We ran DFT (PBE) on Sc3SnO (space group Pm-3m) and found that its net spin moment is 0.00 μB per atom.

When gamma-nickel orthosilicate is calculated with DFT (r2SCAN), the conduction-band-edge exchange splitting ΔE_ex is 0.00 eV.

When ThIrAs (space group I4₁md) is calculated with DFT (PBE), the mean atomic volume is 21.6 Å^3/atom.

We ran DFT (PBE) on VMnOsSi (space group F4̄3m) and found that its mean atomic volume is 12.4 Å^3/atom.

We ran DFT (r2SCAN) on NiMnS2 (space group I-42d) and found that its theoretical density is 3.98 g cm⁻³, its formation energy with respect to competing phases is 73 meV per atom, its E_coh per atom is 4.18 eV/atom and its density of states at the Fermi level is 0.60 per eV per atom.

We ran r²SCAN+rVV10 on scheelite-type NH₄ReO₄ and found that its formation energy from the elements is -1.19 eV/atom. When it is measured, the formation enthalpy is -945.6 kJ/mol, or -0.98 eV/atom (298 K).

We ran DFT (PBE) on Hf₃Ru₃SiP₂ (space group P6̄2m) and found that its theoretical density is 11.21 g cm⁻³, its formation energy with respect to competing phases is -32 meV per atom, its E_coh per atom is 6.73 eV/atom and its density of states at the Fermi level is 0.49 per eV per atom.

We ran r²SCAN+U on Li3CuFe2O6 (space group C2/m) and found that its mean atomic volume is 9.0 Å^3/atom.

We ran r²SCANh on FeAu(CO3)2 (space group P-1) and found that its theoretical lowest direct bandgap is 1.89 eV and its theoretical density is 5.22 g cm⁻³.

We ran HSE06+D3 on silver bismuth tetraiodide (space group P2/m) and found that its formation energy from the elements is -0.40 eV/atom.

We ran DFT (PBE) on scheelite-type calcium tungstate and found that its net spin moment is 0.00 μB per atom.

We ran DFT (PBEsol) on CuAuSn2 (space group P-3m1) and found that its formation energy from the elements is -0.14 eV/atom.

When BaBeO2 (space group Cmce) is calculated with DFT (r2SCAN), the theoretical density is 5.69 g cm⁻³ and the E_coh per atom is 5.80 eV/atom.

When Ba2Sn3O7(OH)2 (space group P-1) is calculated with r²SCAN+rVV10, the bulk modulus B_0 is 134 GPa.

We ran DFT (r2SCAN) on Ca₃Au₂In (space group Cmmm) and found that its formation energy from the elements is -0.73 eV/atom.

When RbAlSi (space group C2/m) is calculated with r²SCAN+rVV10, the bulk modulus B_0 is 21 GPa.